Ge2InTe (P-3m1), carriers: both
functional: HSE06 with spin-orbit coupling where it matters, over all directions
m_e*: 0.10 m₀

InTe (P63/mmc)
functional: HSE06+D3
magnetization M: 0.0 μB per atom

InGa2AlBi2Sb2 (R3m), gap: HSE06, wavelength: 365, period: 100, width: 27, height: 150
functional: Meep, on r²SCAN
wire grid polarizer contrast ratio at 365 nm: 55.9 dB
transmission of the wire grid at 365 nm: 65 %

Ba3GeSc (P4/nmm)
functional: r2SCAN
atomic volume: 43 Å3/atom

BaCu2SnTe4 (P3121)
functional: r²SCAN+rVV10
B_0: 36 GPa

AlGaNi2 (Fm-3m)
functional: r2SCAN
magnetization M: 0.0 μB per atom

BeMg3Se4 (I-42m), temperature: 300
functional: Boltzmann equation in r²SCAN+rVV10
direction-averaged lattice thermal conductivity κ_L at 300 K from dispersion-corrected r2SCAN: 17.9 W/m-K
lowest principal lattice thermal conductivity at 300 K from the phonon Boltzmann equation with r2SCAN force constants: 16.52 W/m-K
r2SCAN Boltzmann-transport lattice thermal conductivity anisotropy (highest/lowest direction) at 300 K: 1.12
⟨Γ/ω⟩ (phonon BTE, r2SCAN, 300 K): 0.71 %
ratio of coherence conductivity κ_c to total lattice thermal conductivity κ_L at 300 K (BTE with the r2SCAN functional): 0.61 %

InO6Sb3 (P21/c)
functional: r²SCAN+rVV10
calculated density: 6.07 g/cc
energy of cohesion: 4.31 eV atom⁻¹